Computed values

c-Si, nearest-neighbor B_Si–Te_Si pair, charge 0, spin 1/2, about Cs symmetry, nucleus: Si with 4 Si at 2.35 to 2.36 Å, 5.78 Å from the atom with the most spin, mean of 4 alike by PBEsol on HSE06 geometries (remark: the cell is far too small for this state; sensitive to the k-mesh; the isotropic part lacks core polarization) → ²⁹Si isotropic hf coupling (Axx + Ayy + Azz)/3 -19.2 MHz, axial component b of the ²⁹Si hyperfine tensor (A∥ = a + 2b) -0.23 MHz
zincblende SiC, point defect Au_Si, 3C polytype, charge -2, spin 1/2, about Cs symmetry, nucleus: Si with 4 C at 1.82 to 1.90 Å, 1.82 Å from the atom with the most spin by HSE06 (remark: the isotropic part lacks core polarization) → ²⁹Si isotropic hf coupling (Axx + Ayy + Azz)/3 15.8 MHz, axial component b of the ²⁹Si hyperfine tensor (A∥ = a + 2b) 0.20 MHz